With HISS, we obtain for B substituting for Si, plus added H, near the SiO₂/Si(001) interface in structural model 3 (located in Si, interface 1 at a distance of 7.7 Å) (remark: one site in one model; one charge is only metastable; the passivant doesn't stay bonded at the defect; its depth differs with its charge; the same calculation in HSE06 missed its lab check) an E(-1/-2) − EV, with EV of Si of 1.87 eV.